DFT results

Cu2Ag7 (space group P-31m), at 3 GPa by HSE06 hybrid DFT => calculated band gap 0.00 eV
La-Sn compound La$_5$Sn$_4$ (space group C2/m, #12) by HSE06 hybrid DFT (remark: doubtful: it includes the strain energy of another functional's geometry) => formation energy -0.89 eV per atom
TiMoP$_2$ (titanium molybdenum phosphide) (space group P6$_3$/mmc, #194) by DFT-LDA => calculated band gap 0.00 eV
ordered Mg$_{0.25}$Zn$_{0.75}$Se$_{0.25}$S$_{0.25}$Te$_{0.5}$ (space group Cm, #8) by evGW@r2SCAN => calculated band gap 2.89 eV